First-principles data

Within DFT-PBEsol, B-Ta2O5 (C2/c) (-1.5% biaxial strain in the (001) plane) is found to have a computed band gap of 3.2 eV. Experimentally, Ta2O5 (phase not stated) has a band gap of 4.0 eV (n-type).
Ta6PdSb (Pm-3) was studied in DFT-HSE06, where its computed band gap equals 0.0 eV.
PtPd2 (P-3m1) (+1% biaxial strain in the (0001) plane) was studied in HSE12s, where its computed band gap equals 0.0 eV.
Within LDA+SOC, L21 ScAg2In is found to have a computed band gap of 0.0 eV.
cinnabar-type CdTe (P3121) (-0.5% uniaxial strain along [1-100]) was studied in DFT-HSE06, where its computed band gap equals 0.9 eV. Measurements on unstrained CdTe (F-43m) find a band gap of 1.56 eV (bulk).
trigonal MgZn5S3Se3 (P3m1) (+2.4% (0001) biaxial strain) was studied in OFR2, where its computed band gap equals 1.8 eV.
Within DFT-HSE06, TiSi3Ge4 (Pm) is found to have a computed band gap of 0.0 eV.
Within DFT-HSE06, orthorhombic SiGe (Pmma) is found to have a computed band gap of 0.9 eV. When Si0.5Ge0.5 (alloy, amorphous) is measured, the optical gap is 1.43 eV (film, hydrogenated a-Si,Ge:H, about 50 at.% Ge, magnetron sputtered, Tauc plot).
Within HSE06+D3(BJ), InSb3STe5 (Cm) is found to have a computed band gap of 0.6 eV.
Within SCAN, LiVOsSn (F-43m) is found to have a computed band gap of 0.4 eV.
Within HISS, rhombohedral Pd2Ag3 (R-3m) is found to have a computed band gap of 0.0 eV.
Within mBJ, cubic BaSrZnTeO6 (F-43m) is found to have a computed band gap of 3.3 eV.
Within DFT-HSE06, GaAlAs2 (P2/m) is found to have a computed band gap of 0.7 eV.
Within DFT-HSE06, monoclinic barium sulfite (P2_1/m) (fixed BaSeO3 cell) is found to have a computed band gap of 5.9 eV.
Within HISS+SOC, monoclinic CuAgCdSiS2Te2 (C2) is found to have a computed band gap of 1.4 eV.
Within DFT-PBEsol, tetragonal Zr2P (P4/nmm) is found to have a computed band gap of 0.0 eV.
RbLiWO4 (I-4) was studied in DFT-r2SCAN, where its computed band gap equals 5.5 eV.
Within HSE12s, monoclinic AuCu2 (C2/m) is found to have a computed band gap of 0.0 eV.
KTl2InBr4 (P2/m) (-2.4% biaxial strain in the (100) plane) was studied in PBE0, where its computed band gap equals 3.0 eV.
Within optB86b-vdW, trigonal Al6P3AsSb2 (P3m1) is found to have a computed band gap of 0.3 eV.
tetragonal titanium orthosilicate (I4_1md) was studied in HISS, where its computed band gap equals 4.3 eV.
Within DFT-HSE06, tetragonal Ag2Cu2BiSb (P-4m2) is found to have a computed band gap of 0.0 eV.
Within DFT-HSE06, tetragonal BaMg2Sb2 (I4/mmm) is found to have a computed band gap of 0.9 eV.
AgCu2SbTe4 (I-42m) (+1.5% biaxial strain in the (110) plane, other dimensions held) was studied in DFT-r2SCAN, where its computed band gap equals 0.0 eV.